Formula; Functional; Remark; Relative energy of the permeation transition state (reference: isolated atom) [eV]; Formation energy of the pass-through transition state, referenced to bulk Cu [eV]; Transition-state energy of through-layer migration, adatom on the pristine layer as reference [eV]
Cu adatom on a free-standing 1T-PtSe2 monolayer with a nearest-neighbour Se divacancy across the layer, one vacancy in the top and one in the bottom face; r2SCAN+rVV10; "this method missed its lab check; may not be converged"; -3.19; 0.95; -1.07